Compound  Space group  Case  Method  Result
BYNO (Ba2YNbO6)  Fm-3m  (110) face, 6.0 Å thick  r2SCAN meta-GGA  ionisation energy 5.19 eV
Li2TaNbO6  R3  neutral lithium on the tantalum site, supercell of 40 atoms  optB88-vdW  M_tot per cell 4 μB; maximum atom-resolved spin moment 0.897 μB
Sn3SSe5  -  Cl substituting for Se (site 4 of 5) in a sheet, 1 in 15  r2SCAN meta-GGA  E_vac − E_F 5.19 eV
RhPt(11-20)  R-3m  6.8 Å thick  PET-OMAD-S (machine-learned potential)  γ_surf 2.39 J m⁻²